Computed values

Formula, Space group, Case, Theory, Cell volume per atom [Å³ per atom]
CoNi, Pmma, -, DFT (r2SCAN), 11
Zn2GaAl3, P-3m1, -, DFT (r2SCAN), 16
Cu3NaS3, P63/mmc, -, r2SCAN+rVV10, 17
Mn5Sn7, I4mm, -, DFT (r2SCAN), 21
AlAs2KMg, Cccm, -, hybrid DFT (HSE06), 26
LiGe2SbTe4, R3m, -, r2SCAN+rVV10, 27
MnGaSi, I4/mmm, -, DFT (r2SCAN), 13
As4LiMn10Te4, P-42m, -, DFT (r2SCAN), 24
AlLiO6Te2, R3, -, HSE06+D3, 13
Cu2Ga2Nd, I4/mmm, -, DFT (r2SCAN), 18
LaN2O4SrTaZr, P21, -, hybrid DFT (HSE06), 14
Al4GaZn3, R-3m, -, DFT (PBEsol), 16
GaPr8Y, P4/mmm, -, DFT (r2SCAN), 34
Hf3Ir2Os4Sc3, Pmm2, -, DFT (r2SCAN), 17
RuZn6, Fm-3m, nonmagnetic calculation, DFT (r2SCAN), 15
Pa3Rh3Sb4, I-43d, -, DFT (r2SCAN), 22